Within DFT (PBEsol), Hf₆Rh₇Al₁₆ (Fm3̄m) is found to have a volume of 15.6 Å³/atom.

Within r2SCAN meta-GGA, ZrFe₃Ge₂ (Pmmn) is found to have a volume of 14.7 Å³/atom.